At the HSE06+D3(BJ)//r²SCAN+rVV10 level, a 6-atom In cluster on α-cristobalite SiO2(101) at 4.9 F nm⁻² (most stable structure located, not reacted with the substrate) (remark: the same calculation in r2SCAN+rVV10 missed its lab check) shows a binding energy per atom against isolated adatoms (positive if bound) of 1.22 eV, a binding energy per atom against free atoms (positive if bound) of 1.63 eV and an energy to split into adsorbed clusters of 4 and 2 atoms of 2.24 eV. At the PBEsol level, a 2-atom Ru nanocluster on OH- and H-functionalized Si(100)-(2×1) (one of each per dimer, all OH along one edge of the row) (putative ground state, reactive adsorption included) (remark: the same calculation in r2SCAN+rVV10 missed its lab check; an atom lies within the surface; it reacts with the surface, and a lower structure may well be missing) shows a binding energy per atom against isolated adatoms (positive if bound) of 0.04 eV, an energy per atom relative to the bulk metal of 1.29 eV and a binding energy per atom against free atoms (positive if bound) of 6.48 eV. According to rev-vdW-DF2, graphene-supported Bi_6 cluster (most stable structure located, not reacted with the substrate) (remark: the same calculation in r2SCAN+rVV10 missed its lab check) has a binding energy per atom against isolated adatoms (positive if bound) of 2.14 eV, an energy to detach one atom as an isolated adatom of 2.66 eV, a binding energy per atom against free atoms (positive if bound) of 2.32 eV, an energy to split into adsorbed clusters of 4 and 2 atoms of 1.20 eV and an energy to split into adsorbed clusters of 3 and 3 atoms of 2.56 eV. At the rev-vdW-DF2 level, a cluster of 3 W atoms on the clean β-Si3N4(0001) surface (most stable structure located, not reacted with the substrate) (remark: the same calculation in r2SCAN+rVV10 missed its lab check; the surface is metastable, as it has a lower form) shows a binding energy per atom against isolated adatoms (positive if bound) of 0.24 eV, an energy per atom relative to the bulk metal of 1.43 eV and a binding energy per atom against free atoms (positive if bound) of 7.30 eV. At the HSE06+D3(BJ)//r²SCAN+rVV10 level, a 2-atom Ru cluster on chlorinated monoclinic HfO2(-111), with 2.3 terminal Cl and 6.9 bridging Cl per nm² (putative ground state, reactive adsorption included) (remark: the same calculation in r2SCAN+rVV10 missed its lab check; may include a change of the surface itself; it reacts with the surface, and a lower structure may well be missing) shows a binding energy per atom against isolated adatoms (positive if bound) of 0.02 eV and a binding energy per atom against free atoms (positive if bound) of 3.33 eV. At the r²SCAN+rVV10 level, a 6-atom Ir cluster on TiN(111), with a full layer of O in the places of the next N (lowest form found, unreacted with the surface) (remark: this method missed its lab check; rests on an intact structure that is metastable against reacting with the surface; an idealized termination) shows a binding energy per atom against isolated adatoms (positive if bound) of 3.00 eV, an energy to detach one atom as an isolated adatom of 4.37 eV, an energy to split into adsorbed clusters of 4 and 2 atoms of 5.05 eV and an energy to split into adsorbed clusters of 3 and 3 atoms of 5.18 eV. At the r²SCAN+rVV10 level, ruthenium cluster (n = 6) on a bare RuO2(110) substrate (most stable structure located, not reacted with the substrate) (remark: this method missed its lab check; the slab's magnetism may be an artefact) shows a binding energy per atom against isolated adatoms (positive if bound) of 1.51 eV, an energy per atom relative to the bulk metal of 1.57 eV and a binding energy per atom against free atoms (positive if bound) of 5.10 eV. At the rev-vdW-DF2 level, a 4-atom Pd nanocluster on the hydroxylated α-Al2O3(0001) surface carrying 15.3 bridging OH per nm² (most stable structure located, not reacted with the substrate) (remark: the same calculation in r2SCAN+rVV10 missed its lab check; a much lower form may have been missed) shows a binding energy per atom against isolated adatoms (positive if bound) of 0.94 eV, an energy to detach one atom as an isolated adatom of 1.98 eV, an energy per atom relative to the bulk metal of 1.87 eV, a binding energy per atom against free atoms (positive if bound) of 2.16 eV and an energy to split into adsorbed clusters of 2 and 2 atoms of 3.44 eV.